Simulation summary

At the rev-vdW-DF2 level, CH3CH2CHC adsorbed on the N/Ti termination of TiN(100) shows a closest C(ads)–N(surf) contact of 1.40 Å, a closest C(ads)–Ti(surf) contact of 2.11 Å and a maximum C-C bond length within the adsorbate of 1.53 Å.